First-principles data

With DFT (PBE), we obtain for the point defect Sb_Si in 3C-SiC [F-43m] (1/16 substitution) (remark: doubtful: it includes the strain energy of another functional's geometry) a substitution energy E_sub of 4.15 eV.

With DFT (PBEsol), we obtain for the point defect In_Si (site 2 of 2) in ordered Si0.5Ge0.5 [I212121] (1/16 substitution) a substitution energy E_sub of 0.89 eV.

With SevenNet-l3i5 (machine-learned potential), we obtain for the point defect As_Ge in ordered TiGe0.5Si1.5 [C2221] (1/4 substitution) a substitution energy E_sub of -0.11 eV.

Calculations on the point defect Y_Sr in SrPd2As2 [I4/mmm] (1/5 substitution) with PET-OMAD-S (machine-learned potential) yield a substitution energy E_sub of -0.13 eV.